Within r²SCAN shifted to the HSE06 gap, CuAsO4 (I-4) is found to have a theoretical onset above band gap of 0.22 eV, an onset of direct absorption at 10 per μm of 2.60 eV, a direct absorption at 589 nm of 0.00 per μm and an efficiency of an ideal solar cell 0.5 μm thick by direct absorption of 9.6 %. Within r²SCAN+U+rVV10, CoHfBr6 (P-31c) is found to have a sizes of spin moments (with spin-orbit coupling, Co) of 2.67 μB. Within r2SCAN meta-GGA, Cs2PoBr6 (Fm-3m) is found to have a r2SCAN gap without the coupling of 2.77 eV. Ga10Mg2Ca (Fmmm) was studied in r2SCAN meta-GGA, where its interband ε2 (0.5 eV) equals 153, its interband ε2 (0.75 eV) equals 96, its interband ε2 (1 eV) equals 61, its interband ε2 (1.25 eV) equals 50, its interband ε2 (1.5 eV) equals 42 and its interband ε2 (2 eV) equals 31. Al4Sc3Y (Pmma) was studied in r2SCAN meta-GGA, where its absorption of a small sphere in water (400 to 700 nm) equals 14 μm²/μm³ and its absorption of a small sphere in water (700 to 1350 nm) equals 4.7 μm²/μm³. Zn6Ni (Cmcm) was studied in r2SCAN meta-GGA, where its plasma frequency equals 5.80 eV, its rms Fermi velocity equals 8.64 ×10⁵ m/s, its resistivity times mean free path equals 13.5 ×10⁻¹⁶ Ω m², its lowest plasma frequency equals 4.43 eV, its highest plasma frequency equals 6.61 eV and its resistivity times mean free path along best axis equals 10.2 ×10⁻¹⁶ Ω m². GaGeS3 (C2/m) was studied in r²SCAN+rVV10, where its mean Bader charge (Ga) equals 0.94 e, its mean Bader charge (Ge) equals 1.39 e and its mean Bader charge (S) equals -0.78 e. Pt9YCa2 (R-3m) was studied in r2SCAN meta-GGA, where its plasma frequency equals 3.66 eV, its rms Fermi velocity equals 4.13 ×10⁵ m/s, its resistivity times mean free path equals 16.1 ×10⁻¹⁶ Ω m², its lowest plasma frequency equals 2.86 eV, its highest plasma frequency equals 4.01 eV and its resistivity times mean free path along best axis equals 13.6 ×10⁻¹⁶ Ω m². Zn2Mg4Ca (P42/mnm) was studied in r2SCAN meta-GGA, where its permittivity at 633 nm (ε1) equals -23 and its permittivity at 633 nm (ε2) equals 15. YbSiF7 (P21) was studied in r2SCAN meta-GGA, where its magnetic moment equals 0.11 μB per atom. Within r2SCAN meta-GGA, Al11Zr4Sc9 (Cmmm) is found to have a states at the Fermi level of 0.58 per eV per atom. RhTiSi (P-62m) was studied in r2SCAN meta-GGA, where its mean interband ε2 from 800 to 2500 nm equals 33. Within r2SCAN meta-GGA, Sc3HfN4 (Cmmm) is found to have a theoretical band gap with spin-orbit coupling of 0.00 eV. Within r²SCAN+U, CrMnGeO6 (P42nm) is found to have a mean Bader charge (Mn) of 2.07 e, a mean Bader charge (Cr) of 2.13 e, a mean Bader charge (Ge) of 2.58 e and a mean Bader charge (O) of -1.13 e. Within r2SCAN meta-GGA, HfPuBa2O6 (R-3) is found to have a nearest neighbours (Hf–O) of 2.09 Å, a nearest neighbours (Pu–O) of 2.22 Å and a nearest neighbours (Ba–O) of 2.78 Å. Within r2SCAN meta-GGA, AlPt5 (C2/m) is found to have a colour CIELAB (L*) of 85, a colour CIELAB (a*) of 0.00, a colour CIELAB (b*) of 4 and a colour CIELAB (C*) of 4.